{"compound": "Ag5BiSe4", "space_group": "C2/m", "method": "r2SCAN shifted to the HSE06 gap + spin-orbit coupling", "static refractive index n(0)": 4.00, "electronic contribution to the dielectric constant": 16.0, "refractive index at a wavelength of 589 nm": 3.65, "optical birefringence (λ → ∞)": 0.144, "birefringence value (Δn) at λ = 589 nm": 1.181, "E_onset (direct absorption, α = 1/μm) [eV]": 1.01}
{"compound": "CeRb₂Br₆", "space_group": "No. 14", "method": "r2SCAN+rVV10 shifted to the HSE06 gap", "static refractive index n(0)": 1.87, "electronic contribution to the dielectric constant": 3.52, "refractive index at a wavelength of 589 nm": 1.98, "optical birefringence (λ → ∞)": 0.006, "birefringence value (Δn) at λ = 589 nm": 0.007, "E_onset (direct absorption, α = 1/μm) [eV]": 2.91}
{"compound": "Co₂SrRaO₆", "space_group": "No. 38", "method": "r2SCAN+U shifted to the HSE06 gap", "static refractive index n(0)": 2.33, "electronic contribution to the dielectric constant": 5.45, "refractive index at a wavelength of 589 nm": 2.50, "optical birefringence (λ → ∞)": 0.299, "birefringence value (Δn) at λ = 589 nm": 0.389, "E_onset (direct absorption, α = 1/μm) [eV]": 2.82}
{"compound": "Hg₂NaCsF₈", "space_group": "No. 2", "method": "r2SCAN shifted to the HSE06 gap", "static refractive index n(0)": 1.71, "electronic contribution to the dielectric constant": 2.91, "refractive index at a wavelength of 589 nm": 1.87, "optical birefringence (λ → ∞)": 0.351, "birefringence value (Δn) at λ = 589 nm": 0.609, "E_onset (direct absorption, α = 1/μm) [eV]": 2.37}
{"compound": "V₂LiO₂F₃", "space_group": "No. 9", "method": "r2SCAN+U shifted to the HSE06 gap", "static refractive index n(0)": 1.94, "electronic contribution to the dielectric constant": 3.75, "refractive index at a wavelength of 589 nm": 2.10, "optical birefringence (λ → ∞)": 0.540, "birefringence value (Δn) at λ = 589 nm": 0.784, "E_onset (direct absorption, α = 1/μm) [eV]": 2.69}
{"compound": "C₄H₆Ag₂F₆O₇S₂", "space_group": "No. 2", "method": "r2SCAN+rVV10 shifted to the HSE06 gap", "static refractive index n(0)": 1.59, "electronic contribution to the dielectric constant": 2.52, "refractive index at a wavelength of 589 nm": 1.60, "optical birefringence (λ → ∞)": 0.036, "birefringence value (Δn) at λ = 589 nm": 0.037, "constringence": 64}
{"compound": "AlTlCs₂H₆", "space_group": "No. 225", "method": "r2SCAN shifted to the HSE06 gap", "static refractive index n(0)": 2.26, "electronic contribution to the dielectric constant": 5.12, "refractive index at a wavelength of 589 nm": 2.53, "E_onset (direct absorption, α = 1/μm) [eV]": 2.65, "calculated excess of the optical onset over the energy gap [eV]": 0.90, "E_onset (direct absorption, α = 10/μm) [eV]": 2.83}
{"compound": "TiTlK₂Cl₆", "space_group": "No. 2", "method": "r2SCAN+U+rVV10 shifted to the HSE06 gap", "static refractive index n(0)": 1.78, "electronic contribution to the dielectric constant": 3.17, "refractive index at a wavelength of 589 nm": 1.83, "optical birefringence (λ → ∞)": 0.034, "birefringence value (Δn) at λ = 589 nm": 0.039, "constringence": 22}
{"compound": "UCaRbCl₆", "space_group": "No. 163", "method": "r2SCAN+U shifted to the HSE06 gap", "static refractive index n(0)": 1.63, "electronic contribution to the dielectric constant": 2.65, "refractive index at a wavelength of 589 nm": 1.66, "optical birefringence (λ → ∞)": 0.023, "birefringence value (Δn) at λ = 589 nm": 0.026, "constringence": 25}
{"compound": "Na3GaF6", "space_group": "P21/c", "method": "r2SCAN shifted to the HSE06 gap", "static refractive index n(0)": 1.37, "electronic contribution to the dielectric constant": 1.88, "refractive index at a wavelength of 589 nm": 1.38, "optical birefringence (λ → ∞)": 0.002, "birefringence value (Δn) at λ = 589 nm": 0.002, "constringence": 110}
{"compound": "SnI₄", "space_group": "No. 215", "method": "r2SCAN+rVV10 shifted to the HSE06 gap", "static refractive index n(0)": 2.16, "electronic contribution to the dielectric constant": 4.67, "refractive index at a wavelength of 589 nm": 2.33, "E_onset (direct absorption, α = 1/μm) [eV]": 1.72, "calculated excess of the optical onset over the energy gap [eV]": 0.05, "E_onset (direct absorption, α = 10/μm) [eV]": 3.05, "measured": "SnI4 (cubic, Pa-3): refractive index = 2.106 (at 589 nm)"}
{"compound": "Ga₂BaSi₂O₈", "space_group": "No. 14", "method": "r2SCAN shifted to the HSE06 gap", "static refractive index n(0)": 1.61, "electronic contribution to the dielectric constant": 2.59, "refractive index at a wavelength of 589 nm": 1.62, "optical birefringence (λ → ∞)": 0.010, "birefringence value (Δn) at λ = 589 nm": 0.010, "constringence": 65}
{"compound": "InBi₃S₆", "space_group": "No. 11", "method": "r2SCAN+rVV10 shifted to the HSE06 gap", "static refractive index n(0)": 3.19, "electronic contribution to the dielectric constant": 10.2, "refractive index at a wavelength of 589 nm": 3.67, "optical birefringence (λ → ∞)": 0.253, "birefringence value (Δn) at λ = 589 nm": 0.442, "E_onset (direct absorption, α = 1/μm) [eV]": 1.68}
{"compound": "OsSbAs", "space_group": "No. 31", "method": "r2SCAN shifted to the HSE06 gap", "static refractive index n(0)": 4.03, "electronic contribution to the dielectric constant": 16.3, "refractive index at a wavelength of 589 nm": 4.64, "optical birefringence (λ → ∞)": 0.507, "birefringence value (Δn) at λ = 589 nm": 0.734, "E_onset (direct absorption, α = 1/μm) [eV]": 1.53}
{"compound": "WRb₂I₂Cl₄", "space_group": "No. 139", "method": "r2SCAN+U+rVV10 shifted to the HSE06 gap", "static refractive index n(0)": 1.98, "electronic contribution to the dielectric constant": 3.91, "refractive index at a wavelength of 589 nm": 2.09, "optical birefringence (λ → ∞)": 0.099, "birefringence value (Δn) at λ = 589 nm": 0.124, "E_onset (direct absorption, α = 1/μm) [eV]": 3.28}
{"compound": "RuRhKCl₆", "space_group": "No. 149", "method": "r2SCAN+rVV10 shifted to the HSE06 gap", "static refractive index n(0)": 2.16, "electronic contribution to the dielectric constant": 4.69, "refractive index at a wavelength of 589 nm": 3.67, "optical birefringence (λ → ∞)": 0.360, "birefringence value (Δn) at λ = 589 nm": 1.980, "E_onset (direct absorption, α = 1/μm) [eV]": 2.10}
{"compound": "Co₂Tl₃KCl₈", "space_group": "No. 164", "method": "r2SCAN+U+rVV10 shifted to the HSE06 gap", "static refractive index n(0)": 1.81, "electronic contribution to the dielectric constant": 3.29, "refractive index at a wavelength of 589 nm": 1.86, "optical birefringence (λ → ∞)": 0.078, "birefringence value (Δn) at λ = 589 nm": 0.085, "constringence": 28}
{"compound": "AuAgCs₄Sb₂", "space_group": "No. 12", "method": "r2SCAN+rVV10 shifted to the HSE06 gap", "static refractive index n(0)": 2.63, "electronic contribution to the dielectric constant": 6.94, "refractive index at a wavelength of 589 nm": 3.64, "optical birefringence (λ → ∞)": 0.495, "birefringence value (Δn) at λ = 589 nm": 1.560, "E_onset (direct absorption, α = 1/μm) [eV]": 1.87}
{"compound": "C₁₂H₁₂BiI₃N₂", "space_group": "No. 2", "method": "r2SCAN shifted to the HSE06 gap + spin-orbit coupling", "static refractive index n(0)": 2.03, "electronic contribution to the dielectric constant": 4.11, "refractive index at a wavelength of 589 nm": 2.18, "optical birefringence (λ → ∞)": 0.230, "birefringence value (Δn) at λ = 589 nm": 0.339, "constringence": 6.6}
{"compound": "RuAg₃I₂F₆", "space_group": "No. 12", "method": "r2SCAN shifted to the HSE06 gap", "static refractive index n(0)": 2.32, "electronic contribution to the dielectric constant": 5.39, "refractive index at a wavelength of 589 nm": 2.00, "optical birefringence (λ → ∞)": 0.253, "birefringence value (Δn) at λ = 589 nm": 0.288, "E_onset (direct absorption, α = 1/μm) [eV]": 0.93}
{"compound": "TlGeBrF₂", "space_group": "No. 11", "method": "r2SCAN+rVV10 shifted to the HSE06 gap", "static refractive index n(0)": 2.00, "electronic contribution to the dielectric constant": 3.99, "refractive index at a wavelength of 589 nm": 2.08, "optical birefringence (λ → ∞)": 0.279, "birefringence value (Δn) at λ = 589 nm": 0.350, "constringence": 17}
{"compound": "CsLiMgS2", "space_group": "I-4m2", "method": "r2SCAN+rVV10 shifted to the HSE06 gap", "static refractive index n(0)": 1.94, "electronic contribution to the dielectric constant": 3.76, "refractive index at a wavelength of 589 nm": 1.99, "optical birefringence (λ → ∞)": 0.010, "birefringence value (Δn) at λ = 589 nm": 0.010, "constringence": 26}
{"compound": "Na2UO4", "space_group": "Pbam", "method": "r2SCAN shifted to the HSE06 gap + spin-orbit coupling", "static refractive index n(0)": 1.88, "electronic contribution to the dielectric constant": 3.52, "refractive index at a wavelength of 589 nm": 1.92, "optical birefringence (λ → ∞)": 0.201, "birefringence value (Δn) at λ = 589 nm": 0.229, "constringence": 27}
{"compound": "BaYAgTe2Se", "space_group": "Cmcm", "method": "r2SCAN+rVV10 shifted to the HSE06 gap", "static refractive index n(0)": 2.74, "electronic contribution to the dielectric constant": 7.52, "refractive index at a wavelength of 589 nm": 3.10, "optical birefringence (λ → ∞)": 0.055, "birefringence value (Δn) at λ = 589 nm": 0.176, "E_onset (direct absorption, α = 1/μm) [eV]": 2.02}